{"compound": "α-quartz SiO2(0001) with 9.7 geminal silanols per nm²", "system": "etch step (*O)2Si(OH)2 + HF(g) → (*O)2SiF(OH) + H2O(g) (HF replacing OH, with a neighbouring group of the surface as the proton's relay), 1.44 nm² cell", "method": "ωB97M-V//r2SCAN+rVV10", "remark": "r2SCAN+rVV10 missed its lab check on barriers; a lower path may exist", "reaction barrier with respect to the adsorbed reactant [eV]": 1.31, "energy of the transition state relative to the isolated reactants [eV]": 0.85, "reverse barrier from the adsorbed products [eV]": 1.31}
{"compound": "Si(100)-(2×1), with one H on each dimer atom", "system": "reaction Hf(NEtMe)4 → Hf(NEtMe)3* + NEtMe* (opening one of the surface's Si-Si bonds; Hf(NEtMe)4 = tetrakis(ethylmethylamido)hafnium), 1.18 nm² cell", "method": "r2SCAN+rVV10", "remark": "this method missed its lab check on barriers; crowded by its periodic images", "energy barrier with respect to the adsorbed state [eV]": 1.25, "apparent barrier (transition state vs. separated reactants) [eV]": 0.46}